First-principles data

interstitial hydrogen in amorphous InGaZnO4 quenched at 3 K/ps, 168-atom model no. 7 | HSE06 (relaxed in HSE06) (remark: a learned potential made the glass; not checked against measurements; the RPA puts such levels lower in energy) | (+1/-1) transition level below the conduction band minimum (most stable site for each charge state, hydride only for charge -1): -0.69 eV | (+1/-1) charge transition level below the conduction band minimum, between the most stable site of each charge state: -0.42 eV
amorphous SiO2 surface with an OH density of 4.1 nm⁻², reaction MoCl5 → MoCl4* + Cl*, in-plane cell area 1.45 nm², pressure of the gas 10 Pa | transition-state theory on optB88-vdW//r2SCAN+rVV10 (remark: r2SCAN+rVV10 missed its lab check on sticking probabilities; one patch of a glass that a learned potential made; the slab has a lower form; with estimated vibrations) | log k (base 10, k in s⁻¹) for the surface reaction from the adsorbed state at 250 °C: -15.4
hydroxyl-terminated monoclinic HfO2(-111) with 2.3 terminal and 2.3 bridged OH per nm², band of the bend of CH bonded to two C (the 6th highest in wavenumber of 9 such; 3 modes per cell) at the reacting site after the step OH* + aniline → NHPh* + H2O, 1.3 nm² supercell | rev-vdW-DF2 (remark: not checked against measurements; the product may have lower forms) | infrared band strength per cell for out-of-plane polarisation: 2.4 km/mol
gas-phase reaction B(OEt)3 + HF → BF(OEt)2 + EtOH | PBE0-D3(BJ) (remark: not checked against measurements; the barrier from the reactants' complex may be much higher) | ΔH‡ (298 K), one step, relative to separated reactants: 64.9 kJ/mol | activation entropy at 298 K and 1 bar for a single step, relative to separated reactants: -142 J/(mol K)
amorphous In-Zn mixed oxide with a molar In-to-Zn ratio of 1:3, Zn atom (bonded to 5 O; 2.59 Å from the defect) at interstitial H (charge +1; as a hydroxyl; nearest metals Zn at 2.5 Å, In at 2.6 Å, Zn at 2.6 Å, Zn at 2.6 Å and Zn at 2.6 Å) | r²SCAN (remark: not checked against measurements; a learned potential made the glass; without the cell's charged background, about 0.2 eV higher per unit of positive charge; with the core hole its sign may differ) | initial-state Zn 1s core-level shift (CLS) from the mean Zn binding energy in the defect-free film: 0.02 eV | ΔEB(Zn 1s, initial state) with respect to the same site in the defect-free cell: 0.09 eV
AlN, C-H pair (C_N–H_i), charge +1, spin 1/2, about Cs symmetry, nucleus: Al with 3 N at 1.83 to 1.88 Å, 1 H at 1.97 Å and 1 C at 2.03 Å, 2.03 Å from the atom with the most spin, mean of 2 alike | HSE (remark: the isotropic part lacks core polarization) | smallest-magnitude principal value of the ²⁷Al hyperfine tensor: -9.90 MHz | principal ²⁷Al hyperfine coupling of second-largest magnitude: -20.3 MHz | ²⁷Al principal hyperfine constant Aii (largest in magnitude): -20.8 MHz
single Mg atom on freestanding pristine monolayer GaSe | rev-vdW-DF2 on r2SCAN+rVV10 geometries (remark: the same calculation in r2SCAN+rVV10 missed its lab check) | E_bind at the most favourable binding site, free-atom reference, positive when bound: 0.28 eV | penetration transition-state energy vs. free atom: 1.51 eV
the reaction SiCl3N(C(CH3)(NCH3))(CH3)* → Me-amd* + SiCl3* on Si-terminated NiSi2(111), Me-amd: N,N'-dimethylacetamidinate | RPBE//rev-vdW-DF2 (remark: a lower, chelated state may have been missed; only an estimate, as no saddle converged; the reactant is unbound in this method, so this means little) | Ea from the adsorbed reactant: 1.15 eV
interstitial F at the Σ9 (221)[1-10] STGB in NiAl (CsCl type), ground-state interstitial site, Γ = 1/0.74 atoms/nm² | r²SCAN (remark: not checked against measurements) | solute segregation energy from a bulk interstitial position in NiAl (negative for binding): -2.27 eV
the aqueous cleavage of the Mo-O bond of MoO2(OH)-OMoO2OH (a cluster model of MoO3) by two HF, 3 further explicit waters, etchant at 1 mol/L, its parts already together, a path on which the metal first binds the new group | ωB97M-V/C-PCM//B3LYP-D4 (remark: this method missed its lab check; the metal has fewer neighbors than in many solids, so may react far more easily than its film; the metal may hold too few waters; ωB97M-V's barriers on metals are below measured ones; forms with a further bridge, which can be much lower, were left out) | Gibbs free energy barrier at 25 °C (largest rise from the reactants or any preceding minimum): 44.3 kJ/mol | log10 of the Eyring rate constant per bond (s⁻¹) at 25 °C and 1 M preassociated etchant: 5.0
MeNHNH2 adsorbed on hydroxylated α-Al2O3(0001), with 15.3 bridging OH per nm², coverage 0.73 per nm², intact | HSE06-D3//r2SCAN+rVV10 (remark: not checked against measurements) | adsorption energy E_ads (negative = exothermic): -0.77 eV
the reaction N2* → 2 N* on Ir(211) precovered with 11.0 F per nm², 1.09 nm² cell | rev-vdW-DF2 (remark: this method missed its lab check on clean surfaces' barriers; the barrier may be too high, as the path starts above the reactants' lowest state; the layer rearranges into a higher form than its reference, and a lower one may exist) | saddle-point energy with respect to the gaseous reactant: 1.95 eV | ETS(covered) − ETS(clean), both relative to the gas phase: 1.43 eV